compound & case & method & remark & result \\
\hline
reaction Ru(dmbd)(CO)3* → Ru(CH3C(CH)C(CH2)CH3)(CO)3* + H* on Ru(10-15) & dmbd: 2,3-dimethylbutadiene & RPBE//rev-vdW-DF2 & it probably has a faster way to split & transition-state energy relative to the adsorbed reactant 0.60 eV; E$_a$,app (from the gas-phase reactant) -1.29 eV \\
Rh(111) surface step CH$_3$CH(CH$_3$)OH(a) → CH$_3$CH(CH$_3$)O(a) + H(a) (1.9 MeCp/nm² preadsorbed) & 1.57 nm² cell & RPBE//rev-vdW-DF2 & the reactant is unbound in this method, so this means little & transition-state energy relative to the adsorbed reactant 0.82 eV \\